## CSiO4 (space group F-43m)
PBEsol results
bulk modulus: 184 GPa

## barium calcium titanium oxide BaCaTi₂O₆ (space group P4/mmm), pressurized to 12 GPa
GLLB-SC results
remark: doubtful
hole mass (harmonic mean over directions): 1.340 m_e